Computed values

HSE06 run on CdGa2Se2 (R-3m, No. 166) finished: calculated bandgap energy = 0.6 eV